Calculated properties

We ran HSE12s on HfTi5Nb2N8 [I4/mmm, No. 139] and found that its density of states within about 0.4 eV of the Fermi level is 0.352 states/eV per atom.
When Sr2Cu2CoO2Se2 [I4/mmm, No. 139] is calculated with DFT-r2SCAN (remark: doubtful: it includes the strain energy of another functional's geometry), the energy of formation is -1.49 eV per atom.